Simulation summary

Compound, Method, Result
Cmc21 BaZnF4(010) on R3m MoS2(0001), r2SCAN+rVV10 with HSE06 band edges, hole barrier from BaZnF4 into MoS2 -3.54 eV; electron barrier from MoS2 into BaZnF4 2.22 eV
trigonal GST(0001) on a monoclinic arsenic trisulfide (010) substrate, r2SCAN+rVV10 with HSE06 band edges, hole barrier from Ge2Sb2Te5 into As2S3 1.35 eV; electron barrier from As2S3 into Ge2Sb2Te5 -1.03 eV
Fm-3m Mg2Sn(111) on I4/mmm K2MgH4(001), r2SCAN+rVV10 with HSE06 band edges, hole barrier from Mg2Sn into K2MgH4 3.38 eV; electron barrier from K2MgH4 into Mg2Sn -1.18 eV
cubic lead telluride (110) on a tetragonal Zr3GeO8(101) substrate, r2SCAN+rVV10 with HSE06 band edges, hole barrier from PbTe into Zr3GeO8 3.58 eV; electron barrier from Zr3GeO8 into PbTe -1.75 eV